Simulation summary

[DFT (r2SCAN)] HgMg7O18Ta4 in P3: ΔHf = -2.90 eV per atom
[r2SCAN+rVV10] Sr3SnTe4 in Cm: ΔHf = -1.58 eV per atom
[DFT (r2SCAN)] GeNaP in R3m: ΔHf = -0.34 eV per atom
[r2SCAN+D4] AsRhTe in P2_13: ΔHf = -0.57 eV per atom
[DFT (r2SCAN)] F3SbSeSn in P1: ΔHf = -1.75 eV per atom
[DFT (r2SCAN)] YIrSe3 in Cmcm: ΔHf = -1.21 eV per atom
[DFT (r2SCAN)] MgAgAlSb2 in P3m1: ΔHf = -0.13 eV per atom
[r2SCAN+D4] H5IO3 in Pna2_1: ΔHf = -0.86 eV per atom
[DFT (r2SCAN)] cubic O3SrTi in Pm-3m: ΔHf = -3.45 eV per atom; vs experiment: formation enthalpy -397 kcal/mol (perovskite, 298 K)
[DFT (r2SCAN)] Al3Dy2Ti in R-3m: ΔHf = -0.50 eV per atom
[DFT (r2SCAN)] CoV in P4/mmm, NSP calculation: ΔHf = -0.02 eV per atom
[DFT (PBE)] Cu2Zr in I4/mmm: ΔHf = -0.14 eV per atom
[DFT (r2SCAN)] P4Ru in C2/c: ΔHf = -0.51 eV per atom
[DFT (PBEsol)] LiPt2 in Fd-3m: ΔHf = -0.37 eV per atom
[r2SCAN+rVV10] F6O12P4Sn3 in P-1: ΔHf = -2.33 eV per atom
[DFT (r2SCAN)] Ti3NbPb2C2 in P3m1: ΔHf = -0.60 eV per atom